Computed values

Compound	System	Functional	Remark	Electric quadrupole coupling constant C_Q of the O-17 nucleus [MHz]
amorphous InGaZnO4 of low density (5.53 g/cm³)	O atom (bonded to 1 In and 2 Ga; 3.45 Å from the defect) at an O vacancy (charge +2; the missing O was bonded to 2 In, 1 Ga and 1 Zn; nearest metals Ga at 2.2 Å, In at 2.3 Å, In at 2.6 Å, Zn at 3.7 Å and Zn at 3.7 Å)	HSE06 on r²SCAN geometries	such values missed their lab check; a learned potential made the glass; includes a lasting rearrangement of the glass	4.83